Computed values

DFT-PBEsol gives a kink in the step along [1-11] on the (110) surface of ruthenium monoaluminide in Pm-3m, no. 221 (unreconstructed, from the vicinal (6 5 -2) slab (kink spacing 8.6 Å, terrace width 8.0 Å), the kink type with 0.5 fewer Al atoms than bulk and terraces would give) (remark: may include a rearrangement that the flat terrace's cell can't make) a lowering of the kink energy by relaxation of 278 meV.